DFT results

| Compound | Space group | System | Method | Remark | Formation energy [eV atom⁻¹] | experiment |
|---|---|---|---|---|---|---|
| Sn2CaTe3 | P-3m1 | - | DFT (PBEsol) | - | -0.71 | - |
| Ir4ZrHf | F-43m | - | RPA@r²SCAN | - | -0.66 | - |
| Al2ScAg3O6 | C2/m | - | DFT-LDA | - | -2.46 | - |
| CdSiN2 | I-42d | - | r2SCAN meta-GGA | - | -0.73 | - |
| Zr3HfSiC2 | Cmcm | - | DFT-LDA | doubtful: it includes the strain energy of another functional's geometry | -0.87 | - |
| NiHfGe | F-43m | - | DFT (PBEsol) | - | -0.79 | - |
| Zr3Pt3AlGa2 | Amm2 | - | DFT (PBEsol) | - | -1.03 | - |
| Nb2FeGa3 | P63/mmc | - | DFT (PBEsol) | - | -0.35 | - |
| Zn3AuNi | P21/m | - | HSE06 hybrid DFT | doubtful: it includes the strain energy of another functional's geometry | -0.18 | - |
| Hg5CdMg2S8 | I-42m | - | vdW-DF2 | - | -0.55 | - |
| Pd3Ag | P63/mmc | - | HSE06 hybrid DFT | doubtful: it includes the strain energy of another functional's geometry | -0.05 | - |
| InPt2Sc | P4/mmm | - | DFT (PBEsol) | - | -0.89 | - |
| InCu2Ba | R-3m | - | r²SCAN+SOC | - | -0.21 | - |
| In8Pt3PdZr4 | I4/mmm | - | DFT (PBEsol) | - | -0.44 | - |
| MnPbAg2Cl6 | R-3 | - | DFT (PBEsol) | - | -0.83 | - |
| TlHg2CsSe4 | I222 | - | DFT (PBEsol) | - | -0.42 | - |
| PuI3 | Cmcm | nanosheet, 1 ML | PET-OMat-S (machine-learned potential) | doubtful: it includes the strain energy of another functional's geometry | -1.28 | - |
| PtZrGe | Pnma | - | r2SCAN meta-GGA | - | -1.08 | - |
| SrYAgSe3 | P21/m | - | SevenNet-l3i5 (machine-learned potential) | - | -1.53 | - |
| Ca3SO5 | Imm2 | - | MACE-MPA-0 (machine-learned potential) | - | -2.03 | - |
| hexagonal GeO2 | - | - | DFT (PBEsol) | - | -1.66 | formation enthalpy -1.857 eV/atom (hexagonal) |
| BiRh2PS2 | P21 | - | WC | doubtful: it includes the strain energy of another functional's geometry | -0.54 | - |
| Cd3MgBa4 | Im-3m | - | DFT-LDA | doubtful: it includes the strain energy of another functional's geometry | -0.25 | - |
| Zn3Hg2MgCaS7 | Cm | - | HSE06 hybrid DFT | - | -0.95 | - |